Computed values

SiO2(101) (α-cristobalite, 4.9 single silanols/nm²), band of the Si-O stretch of OH bonded to Si (mixed with the motion of the slab's own bonds; bend of OH bonded to Si; the higher in wavenumber of 2 such; one mode per cell) at the reacting site before the step B-O-H* + Hf(NMe2)4 → B-O-Hf(NMe2)3* + HNMe2 (earlier: BCl3 binds at O-H and loses Cl as HCl, then H2O replaces the grafted group's Cl with OH, releasing HCl (twice)), supercell cross-section 1.6 nm² by r2SCAN+rVV10 → mean length of the bonds involved in the stretch 1.609 Å, longitudinal Cartesian force constant between the bonded atoms 29.5 eV/Å², contrib. of named motion to band 53 %